We ran r2SCAN on the GaGe2Si2As(001) surface (P212121) and found that its specific surface energy is 0.98 J/m2.
When CaScZnGaAs2O2 (R3m) is calculated with r2SCAN, the magnetic moment per atom is 0.00 μB/atom.
When NaCa3Gd4Ti3Ta4NbO28 (P1) is calculated with r2SCAN, the shear modulus of elasticity is 81 GPa and the Young's modulus E is 205 GPa.
We ran r2SCAN on niobium oxytrifluoride (Cc) and found that its highest piezoelectric coupling k² for thickness-longitudinal vibration is 6.0 %, its maximum longitudinal piezoelectric strain coefficient is 25.9 pC/N, its maximum longitudinal piezoelectric constant e33 is 0.78 C/m², its maximum effective transverse piezoelectric coefficient e31,f is 0.79 C/m², its piezoelectric voltage coefficient g33 along the direction of its maximum is 424.4 mV m/N and its maximum energy harvesting figure of merit e31,f²/ε is 12.2 GPa.